{"compound": "As1 P1 Si2 Ta1 V1", "space_group": "P4mm, No. 99", "method": "AM05", "remark": "doubtful: it includes the strain energy of another functional's geometry", "formation energy referenced to the P4mm phases of TaVSi2As2 and TaVSi2P2 [meV per atom]": 29.16}
{"compound": "Co1 Ta2 V3", "space_group": "R-3m, No. 166", "system": "neutral vanadium monovacancy, relative to the pure elements, supercell of 24 atoms", "method": "hybrid DFT (HSE06)", "remark": "doubtful: it includes the strain energy of another functional's geometry", "defect formation enthalpy ΔHf [eV]": 2.68}
{"compound": "Pd2 Sr1 Zn1", "space_group": "C2/m, No. 12", "system": "neutral Sr monovacancy (20-fold site), relative to the pure elements, supercell of 36 atoms", "method": "PET-OMat-S (machine-learned potential)", "defect formation enthalpy ΔHf [eV]": 1.64}
{"compound": "Ni2In-type MnCoGe", "system": "Ga substituting for Co, 1/12 substitution", "method": "DFT (r2SCAN)", "cell parameter a [Å]": 4.090, "c [Å]": 5.372, "mean dopant–neighbour distance over the 11 closest atoms [Å]": 2.685, "ΔV/V (per-atom volumes) [%]": 1.842}
{"compound": "In3 La3 Rh2(010)", "space_group": "C2/m, No. 12", "system": "9.6 Å thin film", "method": "DFT-PBEsol", "N(E) within ~0.2 eV of EF [states/eV per atom]": 0.865}
{"compound": "Au1 La2 Li1 O2 Se2", "space_group": "P-4m2, No. 115", "system": "neutral Se-on-Au antisite defect, 32 atoms/cell", "method": "hybrid DFT (HSE06)", "total magnetization of the cell [μ_B]": 1, "max. atomic spin moment ms [μ_B]": 0.263}
{"compound": "Cu1 Rh3(11-20)", "space_group": "P-6m2, No. 187", "system": "8.0 Å thin film", "method": "DFT (r2SCAN)", "specific surface energy [J/m²]": 2.32}
{"compound": "Al7 Cu1 Pt4", "space_group": "R3m, No. 160", "system": "neutral Pt monovacancy (site 3 of 4), 48 atoms/cell", "method": "DFT-PBEsol", "N(E) within ~0.4 eV of EF [states/eV per atom]": 0.384}
{"compound": "Pd1 Se3 Sn1", "system": "Bi substituting for Se (next to 3 Pd) in a sheet, 1/12 substitution", "method": "hybrid DFT (HSE06)", "remark": "doubtful: the average over energy may be far from the value at the Fermi level itself, and can even change the other way", "N(E) within ~0.4 eV of EF [states/eV per atom]": 0.229}
{"compound": "SrRuOsO6", "space_group": "P312", "system": "(11-20) surface, 5.3 Å film", "method": "hybrid DFT (HSE06)", "E_vac − E_CBM [eV]": 3.40}
{"compound": "D019 Ti3Sn", "space_group": "P63/mmc, No. 194", "system": "Li substituting for Sn, 1/6 substitution", "method": "rMS-RPBEl", "remark": "doubtful: it includes the strain energy of another functional's geometry", "substitution energy E_sub [eV]": 2.58}
{"compound": "coesite (silicon(IV) oxide)", "system": "Se substituting for Si (site 2 of 2), 1/8 substitution", "method": "r2SCAN+rVV10", "remark": "doubtful: it includes the strain energy of another functional's geometry", "substitution energy E_sub [eV]": 9.05}
{"compound": "Co5 Mn1 Zn2(100)", "space_group": "I4/mmm, No. 139", "system": "4.0 Å thin film", "method": "DFT-PBEsol", "specific surface energy [J/m²]": 2.05}
{"compound": "As2 Ba3 S8", "space_group": "P-3m1, No. 164", "method": "hybrid DFT (HSE06)", "formation enthalpy [eV atom⁻¹]": -1.21}
{"compound": "CaMgAuAl", "space_group": "C2/m", "system": "(001) surface, 7.6 Å film", "method": "DFT-PBEsol", "specific surface energy [J/m²]": 0.98}
{"compound": "In2 Se1 Sn1(110)", "space_group": "I-42d, No. 122", "system": "9.0 Å thin film", "method": "DFT (LDA)", "calculated lowest direct band-gap energy E_dir [eV]": 0.548}
{"compound": "MnCo2Al", "space_group": "P4/mmm", "system": "neutral Al vacancy, 32-atom cell", "method": "PBEsol+DMFT", "maximum PM-phase persistent d-shell moment [μ_B]": 3.275, "max. instantaneous d moment [μ_B]": 3.491}
{"compound": "Mg1 S4 Se1 Zn4(100)", "space_group": "Imm2, No. 44", "system": "5.8 Å thin film", "method": "BEEF-vdW", "E_vac − E_CBM [eV]": 3.85}
{"compound": "Bi3 Ni1(010)", "space_group": "Pnma, No. 62", "system": "10.2 Å thin film", "method": "DFT-PBEsol", "WF [eV]": 4.15}
{"compound": "Ag1 Cs1 F3", "space_group": "I4/mcm, No. 140", "system": "O substituting for F (5-fold site), O doping level: 8.33%", "method": "DFT (r2SCAN)", "N(E) within ~0.4 eV of EF [states/eV per atom]": 0.445}
{"compound": "tetragonal barium tungsten oxide", "system": "In substituting for W, 1/8 substitution", "method": "LAK", "calculated widest gap in the density of states around EF [eV]": 3.847, "calculated electronic gap between occupied and empty levels [eV]": 0.044}
{"compound": "AgAl3As2Te2", "space_group": "P-4m2", "method": "HISS", "calculated widest gap in the density of states around EF [eV]": 1.816, "calculated electronic gap between occupied and empty levels [eV]": 1.816}
{"compound": "Hg1 S4 Te2 Zn5", "space_group": "R3, No. 146", "method": "hybrid DFT (HSE06)", "calculated widest gap in the density of states around EF [eV]": 1.625, "calculated electronic gap between occupied and empty levels [eV]": 1.625}
{"compound": "Al4 Hf1 Ta1", "space_group": "F-43m, No. 216", "system": "Ti substituting for Hf, 1/4 substitution", "method": "DFT-PBEsol", "N(E) within ~0.4 eV of EF [states/eV per atom]": 0.479}